DFT results

Task: estimate the HSE06+BSE result for InGaO₃ II (+2.25% shear strain between [0001] and [11-20]).
Answer: n at 589 nm including e–h interaction 2.113

Task: estimate the HSE06+BSE result for Ba₂HfO₄ [I4/mmm] (on the lattice of Ba2GeO4).
Answer: n at 589 nm including e–h interaction 2.106

Task: estimate the G0W0+BSE result for wurtzite magnesium selenide (-1% biaxial strain in the (0001) plane).
Answer: n at 589 nm including e–h interaction 2.210
Experiment gives unstrained MgSe (rock salt, Fm-3m) a refractive index of 2.44 (at 589 nm).

Q: What does G0W0+BSE give for Li2SrS2 [P-3m1] (on the lattice of Li2SrSe2)?
A: The n at 589 nm including e–h interaction is 2.123.

Task: estimate the HSE06+BSE result for BeZnTe₂ [P4̄m2] (+1.5% uniaxial strain along [001], other dimensions held).
Answer: n at 589 nm including e–h interaction 3.174

Task: estimate the HSE06+BSE result for MgGa₂GeO₆ [R3] (on the lattice of MgGa2SnO6).
Answer: n at 589 nm including e–h interaction 2.076

Q: What does HSE06+BSE give for 2H-SiC [P63mc] (+2.4% biaxial strain in the (11-20) plane, other dimensions held)?
A: The n at 589 nm including e–h interaction is 2.748.
In the lab, unstrained SiC (2H, P63mc) shows a refractive index of 2.6686 (at 500 nm).

Q: What does G0W0+BSE give for Sc2InN3 [P-3m1]?
A: The n at 589 nm including e–h interaction is 3.122.